IrMn2Pd (C2/m); SevenNet-0 (machine-learned potential) (remark: doubtful: it relaxed to a cell whose proportions differ from the given one's by over 8%); volume 13.4 Å³ per atom
zinc-blende beryllium selenide, -3.6% uniaxial strain along [111]; GFN1-xTB (tight binding); volume 16.6 Å³ per atom
YGaN2 (R-3m); revPBE; volume 12.5 Å³ per atom
ordered Ta0.5Nb0.5WMo (Amm2), +2% uniaxial strain along [010]; PET-OMAD-S (machine-learned potential); volume 16.2 Å³ per atom